According to HSE06, the fluorine–magnesium complex (F<sub>O</sub>–Mg<sub>Hf</sub>) in hafnium oxide HfO<sub>2</sub> [Pca2<sub>1</sub>, #29] (charge 0, spin 1/2, on the O site with 3 Hf at a mean 2.10 Å, about C1 symmetry, nucleus: O with 3 Hf at 2.02 to 2.21 Å, 2.6 Å from the atom with the most spin) (remark: this charge is never the stable one; the electron may be partly the host's own) has a PAW-sphere p spin population of the atom of 0.058 electrons.
At the r²SCAN+rVV10 level, free-standing GaN(110) film, zinc blende (F-43m), 10 cation layers (indexed on a 4.5 × 4.5 × 4.5 Å cell, 2×2 cell, with 6 H2O taken up on each face per 57 Å² cell) (remark: not checked against measurements) shows a CN_eff (cation layer 1 from the surface, two-face average) of 4.2, a CN_eff (cation layer 2 from the surface, two-face average) of 4.0, a CN_eff (cation layer 3 from the surface, two-face average) of 4.0, a CN_eff (cation layer 4 from the surface, two-face average) of 4.0 and a CN_eff (cation layer 5 from the surface, two-face average) of 4.0.
At the LDA on r²SCAN+rVV10 geometries level, a vacuum-separated Hf<sub>0.5</sub>Zr<sub>0.5</sub>O<sub>2</sub> (010) slab containing 2 cation planes and constructed from the non-centrosymmetric orthorhombic structure (space group Pca2_1) (polar axis c, Hf and Zr in alternate planes, in-plane lattice relaxed, with areas as cut, bare) (remark: not checked against measurements; the film left that phase as it relaxed, and what it became depends on the search) shows a surface excess energy per unit area relative to the parent crystal, averaged over both sides of 0.974 J m-2 and an energy measured from that of the bulk P21/c monoclinic structure of 850.9 meV per cation.
At the HSE06 level, the scandium–silicon complex (Sc<sub>Al</sub>–Si<sub>Al</sub>) in aluminum nitride AlN (charge 0, spin 1/2, about C1 symmetry, nucleus: Al with 4 N at 1.90 to 1.94 Å, 2.94 Å from the atom with the most spin) shows a ²⁷Al C<sub>Q</sub> of -2.75 MHz, a η<sub>EFG</sub> of 0.81, a site spin magnetisation (Voronoi-cell integration) of 0.157 electrons, a site-projected net spin of s character (PAW sphere) of 0.004 electrons, a PAW-sphere p spin population of the atom of 0.022 electrons and a d-projected spin magnetization within the atom's PAW sphere of 0.017 electrons.
According to r2SCAN, nitrogen-site iridium (Ir<sub>N</sub>) in titanium nitride TiN [Fm-3m, #225] has an Ir Bader charge of -1.43 e, an Ir magnetic moment of 0 μ_B, a relaxation volume of 15.9 Å^3 and a shortest iridium-titanium distance of 2.33 angstrom.
According to PBEsol on r²SCAN geometries, carbon-site tin (Sn<sub>C</sub>) in titanium carbide TiC [Fm-3m, #225] (remark: not checked against measurements) has a heat of solution of tin (references: bulk Sn, diamond-phase carbon) of 6.40 eV.
At the rev-vdW-DF2 level, SiCl<sub>3</sub>OH(ads) on Si-terminated t-WSi<sub>2</sub>(112) (O precoverage = 12.9 nm⁻²) (1.24 nm² cell) (remark: the surface itself rearranges; it may split as it lands; may include a further rebuilding of the surface) shows a q<sub>Bader</sub>(ads) of -0.03 e, a ΔΦ (after minus before adsorption) of -0.65 eV and an ω<sub>max</sub> of the adsorbate (harmonic) of 2539 cm^-1.
According to rev-vdW-DF2 on r²SCAN+rVV10 geometries, one Ne atom in amorphous Zr2Al2O7 (at one cell's bottleneck, in a ring of 4 Al, 2 Zr and 6 O atoms, centred 1.69 Å from the nearest atom of the undisturbed glass, closest contact Ne to O 2.23 Å) (remark: not checked against measurements; a learned potential made the glass; bonds of the glass change) has a permeation activation energy E<sub>P</sub> (maximum along the most favorable pathway through the glass, measured from the free gas) of 2.90 eV and a diffusion barrier (highest point on the lowest-barrier path through the glass, relative to the lowest-energy site) of 1.73 eV.